Calculations on a Sn monomer at a close-packed step on Pt(100) with transition-state theory on r2SCAN+rVV10 (remark: this method missed its lab check on barriers; the program warned about an electronic state) yield an edge-diffusion jump rate per path along the base of the step at 25 °C of 15000 s⁻¹, an edge-diffusion jump rate per path along the base of the step at 100 °C of 680000 s⁻¹, an edge-diffusion jump rate per path along the base of the step at 250 °C of 5.4e+07 s⁻¹ and an edge-diffusion jump rate per path along the base of the step at 400 °C of 6.1e+08 s⁻¹.